Tl3BS3 [R3m] by a search for surface states (r²SCAN+rVV10) → theoretical total extent of surface states into the band gap 0.00 eV, theoretical in-gap extent of occupied surface states above the bulk VBM 0.00 eV, theoretical extent of unoccupied surface states into the band gap 0.00 eV
Ag3AsS3 [R3c], face: (1 1 0), atoms: as cut by a search for surface states (r²SCAN+rVV10) → theoretical total extent of surface states into the band gap 0.84 eV, theoretical in-gap extent of occupied surface states above the bulk VBM 0.00 eV, theoretical extent of unoccupied surface states into the band gap 0.84 eV